First-principles data

PBEsol on rescaled r²SCAN geometries run on VSi2 (P6222), free-standing 0.46 nm diameter [2-1-10] nanowire, 6 atoms per repeat, as V2Si4 (remark: not checked against measurements) finished: excess energy with respect to bulk at 0 K = 1.522 eV atom⁻¹, excess energy normalized by the nominal surface area at 0 K = 2.25 J m-2
HISS run on •N≡Ga2Al center near the SiO2 interface with polar Al0.25Ga0.75N surfaces, 0.8 Å into the Al0.25Ga0.75N from interface 2, the N face, (000-1), of Al0.25Ga0.75N against SiO2, total charge +1, reaction: N-H + H on an anion → bare N + H2 (remark: one path at one site in one model; not checked against measurements) finished: energy of the initial configuration referenced to the lone neutral dangling bond, a free H2 molecule and a hole at the Al0.25Ga0.75N VBM = -5.72 eV
vdW-DF2 run on atomic N adsorbed on bare TiN(111), ending in Ti, adsorbate loading of 1.08 per nm² (remark: the same calculation in r2SCAN+rVV10 missed its lab check) finished: adsorption energy, defined as E(adsorbate/surface) − E(surface) − E(free adsorbate) = -7.88 eV, adsorption energy referenced to half a gas-phase N2 molecule = -2.76 eV
PBE0-D3(BJ)/SMD//B3LYP-D4 run on wet-etch step in which aqueous H3O⁺ breaks the Si-Cl bond of SiH(SiH3)2-Cl (a model cluster for silicon previously etched with a halogen) by acid hydrolysis, direct mechanism with no adduct intermediate, 3 additional explicit waters, etchant concentration 1 mol/L (remark: this method missed its lab check; probably too high, as the hydronium must stay beside the bond) finished: ΔG of the reactant complex vs. separated reactants (25 °C) = 35.0 kJ/mol, free energy of activation (ΔG‡) measured from the separate reactants for replacing the Si-Cl bond with Si-O at 25 °C = 107.9 kJ/mol, G_rel of the product complex (25 °C, reference: infinitely separated reactants) = 55.5 kJ/mol
DFT-r2SCAN run on interstitial hydrogen in amorphous gallium zinc oxide (Ga:Zn = 1:2), Fermi level at the conduction band edge, relative to ½H2 (remark: a learned potential made the glass; not checked against measurements) finished: standard deviation across samples of the minimum formation energy over all sites, charge +1 = 0.21 eV, σ(E_f) across samples (lowest-energy site, q = -1, only the hydride for q = -1) = 0.28 eV
RPBE + defect scattering theory run on Pt2Si (I4/mmm), off-center O_Pt (remark: not checked against measurements; spin-orbit coupling would change it) finished: Tr(Δρ0)/(3c) (c → 0) = 12.2 μΩ cm per at.%
r²SCAN+rVV10 run on one Cr atom on free-standing monolayer h-BN with a single B vacancy, at 4% biaxial tension, where it lands, in a periodic sheet of 71 atoms finished: HOMO energy referenced to vacuum at the atom-bearing face = -5.25 eV, lowest unoccupied molecular orbital (LUMO) energy with respect to the vacuum on the atom's side of the sheet = -2.63 eV
scalar-relativistic r²SCAN run on isolated neutral Pd–Pd diatomic system, Φ = V/VC, with VC the bare-nucleus Coulomb repulsion, lowest electronic state found (remark: not checked against measurements) finished: screening function χ at an internuclear separation of 2.4 Å = -0.000118
ωB97M-V//ωB97X-D3(BJ) run on gaseous Nb(NtBu)(NEt2), name: (tert-butylimido)(diethylamido)niobium (remark: not checked against measurements; a ground state's spin is unsure) finished: vertical IP = 6.12 eV, AIE (cation rearranges) = 5.33 eV
transition-state theory on r²SCAN+rVV10 run on 2×1-reconstructed Si0.5Ge0.5(100) surface, one F per dimer atom, etch step F2(g) → F (on a further Si) + F (on its neighbour Ge and a further Si), with the surface's Ge-Si parted (the first reaction of F2 near the Ge-Ge back bond of (*Ge)2GeF2; once the site has reacted with 1 F2), 1.22 nm² surface cell (remark: this method missed its lab check on barriers; another bond may react more easily; one random arrangement of the alloy; the saddle may be that of another motion) finished: log10 of the pseudo-first-order rate constant in s⁻¹ per free site, from the gas at 1 Torr and 250 °C = 4.8, log10 of the pseudo-first-order rate constant in s⁻¹ per free site, from the gas at 1 Torr and 600 °C = 4.4
DFT-r2SCAN run on D019 Al3Y(0001) with 8.0 O atoms per nm², deposited at random and annealed, mean of 2 samples, 137 Å² surface cell finished: average interfacial Al-O bond length (added atoms to substrate) = 1.81 angstrom, average interfacial Y-O bond length (added atoms to substrate) = 2.27 angstrom
rev-vdW-DF2//r²SCAN+rVV10 run on clean (0001) surface of ruthenium, reaction [C6H17N2Si]* + HfCp2Cl2 → Cl* + [C6H17N2Si]Hf(C5H5)2Cl* (HfCp2Cl2 = dichlorobis(cyclopentadienyl)hafnium) at a full inhibitor layer of bis(dimethylamino)dimethylsilane (bound by SiMe2(NMe2)2 → SiC6H17N2* + ½ H2; 1.9 per nm²), 1.57 nm² supercell (remark: not checked against measurements) finished: final-state energy with products adsorbed, relative to reactants at infinite separation = 0.46 eV
DFT-r2SCAN run on In-Ga-Zn oxide (amorphous, 3:1:2 metal atomic ratio), O atom (bonded to 2 In and 2 Zn; 3.14 Å from the defect) at interstitial H (charge +1; as a hydroxyl; nearest metals In at 2.4 Å, In at 2.6 Å, In at 2.8 Å, In at 2.9 Å and In at 3.4 Å) (remark: such values missed their lab check; a learned potential made the glass) finished: C_Q (e²qQ/h) of ¹⁷O = -2.67 MHz, EFG asymmetry parameter η = 0.15
ωB97X-D3(BJ) run on gaseous PtF3⁺, triplet, cation of: platinum trifluoride (remark: a ground state's spin is unsure) finished: zero-point energy = 0.178 eV
RPBE//rev-vdW-DF2 run on dissociation of adsorbed Si3H8 into adsorbed SiH3SiHSiH3 and adsorbed H on the Si-terminated (021) surface of C49-TiSi2 (indexed with a < c < b) (remark: not checked against measurements; an adsorbate has partly split) finished: reaction energy for separately adsorbed reactants and products = -0.89 eV
rev-vdW-DF2 run on the reaction CH3C(O)CHC(CH2)O* → CH3CCHC(CH2)O* + O* on Sc/Si-terminated ScSi(010) (axes c < a < b) (remark: this method missed its lab check; the program warned about an electronic state; the surface itself rearranges) finished: activation energy from the adsorbed reactant = 1.30 eV
DFT (LDA) run on Y,V-codoped polar orthorhombic ZrO2 (Pca2₁) with 9.38% Y and 9.38% V on the cation sites, σ = 0, Zr26Y3V3O64 SQS (one configuration), monodomain, direction 1 = longest axis, direction 3 = +P defined from the fluorite structure (remark: not checked against measurements) finished: C11 = 321 GPa, C22 = 357 GPa, C33 = 366 GPa, C23 = 137 GPa, C13 = 113 GPa, C12 = 131 GPa
transition-state theory on r²SCAN+rVV10 run on single Cu adatom on one layer of pseudomorphic Pd on Mo(110) (remark: not checked against measurements; the added element's arrangement is assumed) finished: rate constant k_hop(25 °C) per path, easiest direction = 9.5e+06 s⁻¹, rate constant k_hop(100 °C) per path, easiest direction = 1.1e+08 s⁻¹, rate constant k_hop(250 °C) per path, easiest direction = 2e+09 s⁻¹, rate constant k_hop(400 °C) per path, easiest direction = 9.5e+09 s⁻¹
DFT-PBEsol run on Sb2 cluster on Ti(0001), most stable three-dimensional or standing geometry (remark: the program warned about an electronic state; the slab's magnetism may be an artefact) finished: closest Sb···Sb contact within the cluster = 2.59 angstrom, distance to the nearest surface Ti atom = 2.55 angstrom, net Hirshfeld spin moment of the cluster = 0.4 Bohr magnetons, adhesion energy of the cluster to the support, without cluster relaxation energy (positive = attractive) = 2.53 eV
rev-vdW-DF2 run on [Al(CH3CH(CH2)CH3)2(Me-amd)] adsorbed on a (111)-oriented Al3Sc substrate with a mixed Al/Sc terminating layer, Me-amd: N,N'-dimethylacetamidinate finished: r_max(C–N), adsorbate-internal bonds = 1.48 angstrom, length of the Al–N bond in the adsorbed state = 2.07 angstrom
optB88-vdW//rev-vdW-DF2 run on the reaction SiH3F* → SiH2F* + H* on Si-terminated tetragonal WSi2(112) (remark: not checked against measurements) finished: reaction energy for separately adsorbed reactants and products = -1.10 eV
ωB97M-V//PBE0-D3(BJ) run on gas-phase reaction In(OEt)3 → InH(OEt)2 + MeCHO (remark: not checked against measurements) finished: single-step enthalpy barrier at 298 K = 124.7 kJ/mol, single-step Gibbs free energy barrier at 298 K and 1 bar = 126 kJ/mol, single-step Gibbs free energy barrier at 500 K and 1 bar = 125 kJ/mol, single-step Gibbs free energy barrier at 700 K and 1 bar = 125 kJ/mol
r²SCAN+rVV10 run on Si(100)-p(2×2) (clean, buckled dimers), Cl atom (bonded to Al, and to Si of the surface) of intact adsorbed AlMe2Cl, coverage = 0.85/nm2 (remark: partly dissociated, with a bond stretched by over 18%; at best metastable, as a reacted form is lower) finished: bond distance R(Cl–Al) = 2.51 angstrom, length of the Cl-Si bond to the substrate = 2.20 angstrom, z − z(top heavy atom of the adsorbate-free surface) = 1.7 angstrom
r²SCAN+rVV10 run on O-deficient, Ca-doped monoclinic ZrO2 (P21/c), 3.12% of cation sites holding Ca and 1.56% of O sites empty for charge neutrality, in-plane cell vectors of the polar phase's (001) plane scaled by -1% biaxial strain, own orientation of lowest energy, one special quasi-random Zr31CaO63 cell finished: effective coordination number around Ca = 5.9, average first-shell bond length of Ca = 2.263 angstrom, effective coordination number around Zr = 6.6, average first-shell bond length of Zr = 2.129 angstrom, effective coordination number around O = 3.4, average first-shell bond length of O = 2.131 angstrom
LAK on r²SCAN geometries run on a-InGaZnO4, In atom (bonded to 6 O; 3.94 Å from the defect) at an O vacancy holding one H (charge -1; as H on metal; the missing O was bonded to 1 Ga and 3 Zn; nearest metals Zn at 1.8 Å, Zn at 1.9 Å, Zn at 2.0 Å, Ga at 3.0 Å and In at 3.3 Å) (remark: such values missed their lab check, which had only other elements; a learned potential made the glass; it may ionize in a larger cell; metals trap two of the electrons, and in HSE06 such forms are almost never as stable as charge +1) finished: ¹¹⁵In NQCC (C_Q) = 156 MHz
transition-state theory on ωB97M-V//r²SCAN+rVV10 run on hydroxylated monoclinic ZrO2 (-111) surface with a bridging OH density of 4.5 nm⁻², reaction [C4H9S]* + Ru(tmm)(CO)3 → [C4H9S]Ru(tmm)(CO)2* + CO (Ru(tmm)(CO)3 = tricarbonyl(trimethylenemethane)ruthenium) at a full inhibitor layer of butanethiol (bound by BuSH + OH* → C4H9S* + H2O; 3.0 per nm²), 10 Pa gas pressure, 1.33 nm² cell (remark: not checked against measurements; an unconfirmed saddle; with estimated vibrations) finished: Arrhenius activation energy for reaction from the adsorbed state (250 °C) = 1.81 eV, log10 of the surface reaction rate constant relative to the adsorbed state, k in s⁻¹, T = 250 °C = -4.5, base-10 logarithm of the reverse rate coefficient in s⁻¹ at 250 °C = 3.8, log10 of the reaction probability per surface collision at 250 °C = -13.4
DFT-PBEsol run on Mg-doped anatase TiO2 with 1 Mg substituting for Ti and 1 oxygen vacancy per 16 formula units, lowest-energy configuration found, zero stress, space group Pm (remark: not checked against measurements) finished: lowest zone-center optical phonon frequency of the 47-atom cell without LO-TO splitting = 56 cm^-1, Gamma-point frequency of the top optical branch (47-atom cell, nonanalytic term omitted) = 921 cm^-1
HSE06 ΔSCF on r²SCAN+rVV10 geometries run on α-cristobalite SiO2(101) with 4.9 single silanols per nm², C atom (in a molecule with no bond to the surface; bonded to 3 H and C; one of 8 alike) of intact adsorbed Hf(NEt2)4, coverage 0.61 per nm² (remark: not checked against measurements; at best metastable, as a reacted form is lower) finished: core-level C 1s binding-energy shift (relative to C bonded to 3 H and C in gaseous Hf(NEt2)4) = 0.29 eV
ωB97M-V/C-PCM//B3LYP-D4 run on Si–C bond oxidation by H2SO5 in aqueous solution for the SiF3-CH3 cluster model of low-k organosilicate glass, 3 further explicit waters, etchant at 1 mol/L, its parts already together, an alternative to the lowest path found, one-step oxidation (remark: this method missed its lab check; probably too high, as this functional overestimates saddles with a long O-O bond) finished: Gibbs free energy barrier at 25 °C (largest rise from the reactants or any preceding minimum) = 186.8 kJ/mol
DFT (LDA) run on polar orthorhombic (Pca21) Hf0.5Zr0.5O2 with Te on 12.5% of the cation sites, stress-free, one quasi-random Hf14Zr14Te4O64 cell (remark: not checked against measurements) finished: ε∞ (mean) = 5.67
DD-r²SCAN run on β-Si3N4 (P63/m), S on N's site, on the N site with 3 Si neighbours at a mean 1.74 Å, net spin 0 μB at charge -1 and 1 μB at charge -2, in a metastable form at charge -1 (remark: it has rearranged away from the named sites; one charge is never the lowest (negative U); such barriers missed their lab check, and real ones can be far lower) finished: ΔEb for e⁻ capture (Marcus), initial charge state -1 = 0.11 eV
ωB97M-V//ωB97X-D3(BJ) run on ReO2F3⁻(g) → ReOF3(g) + O⁻(g) (remark: not checked against measurements) finished: ΔE of dissociation at 0 K = 7.14 eV